DFT results

[PET-OMat-S (machine-learned potential)] NiCuSn2 [P-6m2]: shear modulus (Hill average) = 31.21 GPa, Young's modulus (Hill average) = 83.96 GPa, elastic constant C11 = 121.1 GPa, elastic constant C12 = 84.73 GPa, elastic constant C13 = 66.84 GPa, elastic constant C33 = 132.9 GPa
[PET-OMat-S (machine-learned potential)] Ge3 Si2 Sn1 [No. 119], (001) plane strained biaxially by +1.5%: energy relative to the unstrained cell = 3.332 meV/atom, mean in-plane stress, positive in tension = 1.414 GPa